compound, symmetry, system, method, remark, volume [Å³/atom]
BaO6PPd, "P312, No. 149", -, HSE06, -, 13.4
Ca2FeN2, "C2/m, No. 12", -, PET-OMat-S (machine-learned potential), not the ground state, 15.4
Fe2MnPd5Pt2, "P4mm, No. 99", (001)-plane biaxial strain: -0.8%, SevenNet-0 (machine-learned potential), -, 14.0
BaEu4Y4, "I4/mmm, No. 139", -, PET-OMat-S (machine-learned potential), -, 38.1